{"compound": "bare Ru(0001) surface", "system": "reaction Hf(NMe2)4 → C8H23HfN4* + H* (by C-H scission; Hf(NMe2)4 = tetrakis(dimethylamido)hafnium) at a full inhibitor layer of 1-hexene (bound by BuCHCH2 → C6H11* + ½ H2; 4.4 per nm²), less one molecule per cell,, lateral cell area 1.57 nm², under 10 Pa of gas", "method": "transition-state theory on optB88-vdW//r²SCAN+rVV10", "remark": "not checked against measurements; assumes that the H is carried off; with estimated vibrations", "log10 of the net rate per site in s⁻¹, ignoring competing reactions (150 °C)": -6.6, "log10 of the net rate per site in s⁻¹, ignoring competing reactions (250 °C)": -6.4, "log10 of the net rate per site in s⁻¹, ignoring competing reactions (350 °C)": -6.4}